{"formula": "wurtzite GaN", "sg": "P63mc", "case": "interstitial N, charge +1, spin 1, about Cs symmetry, nucleus: N with 4 Ga at 1.91 to 1.96 Å, 2.87 Å from the atom with the most spin, mean of 4 alike", "xc": "PBEsol on HSE06 geometries", "¹⁴N isotropic hyperfine coupling constant [MHz]": 3.75, "dipolar hyperfine coupling T of ¹⁴N (A∥ = A_iso + 2T) [MHz]": 1.02, "e²Qq/h (¹⁴N) [MHz]": 0.44, "Voronoi atomic spin population ρ [electrons]": 0.037}
{"formula": "AlN", "case": "complex formed by the Al vacancy and a H interstitial defect, charge -1, spin 1/2, about Cs symmetry, nucleus: N with 4 Al at 1.89 to 1.90 Å, 2.88 Å from the atom with the most spin", "xc": "DD-PBE0 on HSE06 geometries", "¹⁴N isotropic hyperfine coupling constant [MHz]": 3.83, "dipolar hyperfine coupling T of ¹⁴N (A∥ = A_iso + 2T) [MHz]": 2.21, "Voronoi atomic spin population ρ [electrons]": 0.037}